DFT results

crystal; symmetry; case; functional; result
tetragonal Pt2Ni3; I4/mmm; in the unit cell of Pt2Ag3; DFT-PBEsol; "elastic constant C44 -1.89 GPa; largest local magnetic moment (spin contribution) 0.866 Bohr magnetons"
cubic TiV2Mn; Fm-3m; -; DFT-PBEsol; "elastic constant C44 34.30 GPa; ν_H 0.383; longitudinal sound speed in the polycrystalline material 6.282 km/s; polycrystalline transverse sound velocity 2.736 km/s; Debye temperature from elastic constants 394.1 K"
tetragonal PtCuAl6; P4/mmm; -; PET-OMat-S (machine-learned potential); "elastic constant C44 7.36 GPa; ν_H 0.413"
Hf3Ni4; I4/mmm; -; MACE-MPA-0 (machine-learned potential); "elastic constant C44 62.00 GPa; ν_H 0.304; longitudinal sound speed in the polycrystalline material 4.138 km/s; polycrystalline transverse sound velocity 2.195 km/s; Debye temperature from elastic constants 292.5 K"